orthorhombic Co<sub>6</sub>FeMn<sub>5</sub> (space group Cmmm, No. 65) by DFT (r2SCAN) -> average energy of a set of vacancies 2.28 eV
rhombohedral Al<sub>3</sub>MnZr<sub>2</sub> (space group R-3m, No. 166) by DFT (r2SCAN) -> average energy of a set of vacancies 2.11 eV
MnFe2Co3 (space group P-3m1) by DFT (r2SCAN) -> average energy of a set of vacancies 2.26 eV
orthorhombic ZrSc<sub>2</sub>Ge<sub>3</sub> (space group Cmcm, No. 63) by DFT (r2SCAN) -> average energy of a set of vacancies 1.90 eV
Zr15Ni16Sn14Sb2 (space group Fmm2) by DFT (r2SCAN) -> average energy of a set of vacancies 2.49 eV
tetragonal Co<sub>2</sub>FeV (space group P4/mmm, No. 123) by DFT (r2SCAN) -> average energy of a set of vacancies 1.89 eV
tetragonal Ti<sub>3</sub>Sc<sub>2</sub>Si<sub>4</sub> (space group P4<sub>1</sub>2<sub>1</sub>2, No. 92) by DFT (r2SCAN) -> average energy of a set of vacancies 2.40 eV
Ta5Ge3 (space group I4/mcm) by DFT (r2SCAN) -> average energy of a set of vacancies 1.06 eV
rhombohedral Zn<sub>17</sub>YCa (space group R3m, No. 160) by DFT (r2SCAN) -> average energy of a set of vacancies 0.88 eV
orthorhombic Al<sub>2</sub>MnZrScSi (space group Cmc2<sub>1</sub>, No. 36) by DFT (r2SCAN) -> average energy of a set of vacancies 1.84 eV
hexagonal Ru<sub>5</sub>Si (space group P-62m, No. 189) by DFT (r2SCAN) -> average energy of a set of vacancies 1.39 eV
tetragonal ZnZr<sub>4</sub>ScSb<sub>2</sub> (space group I4/mcm, No. 140) by r2SCAN+rVV10 -> average energy of a set of vacancies 2.20 eV
cubic Ni<sub>7</sub>Si (space group Fm-3m, No. 225) by DFT (r2SCAN) -> average energy of a set of vacancies 1.46 eV
orthorhombic TcV<sub>2</sub> (space group Cmmm, No. 65) by DFT (r2SCAN) -> average energy of a set of vacancies 3.27 eV
Nb3Ni6Al2 (space group Im-3m) by DFT (r2SCAN) -> average energy of a set of vacancies 1.94 eV
orthorhombic Re<sub>2</sub>ZrHo<sub>2</sub>Si<sub>3</sub> (space group Cmcm, No. 63) by DFT (r2SCAN) -> average energy of a set of vacancies 2.37 eV
LuTiSi (space group P4/nmm) by DFT (PBEsol) -> average energy of a set of vacancies 2.64 eV
orthorhombic MnTiGe (space group Pnma, No. 62) by DFT (r2SCAN) -> average energy of a set of vacancies 1.90 eV
Co4Ni4PtAl (space group Cmmm) by DFT (r2SCAN) -> average energy of a set of vacancies 1.57 eV
monoclinic CoZr<sub>3</sub>Si<sub>3</sub> (space group C2/m, No. 12) by DFT (r2SCAN) -> average energy of a set of vacancies 2.39 eV
Sc2TcSi2 (space group P4/mbm) by DFT (r2SCAN) -> average energy of a set of vacancies 2.76 eV
orthorhombic MgLaSi (space group Pnma, No. 62) by DFT (r2SCAN) -> average energy of a set of vacancies 1.49 eV
orthorhombic In<sub>4</sub>Y<sub>5</sub> (space group Pnma, No. 62) by DFT (r2SCAN) -> average energy of a set of vacancies 1.32 eV
tetragonal Al<sub>5</sub>Ru<sub>8</sub>Ta<sub>3</sub> (space group P4/mmm, No. 123) by DFT (r2SCAN) -> average energy of a set of vacancies 2.87 eV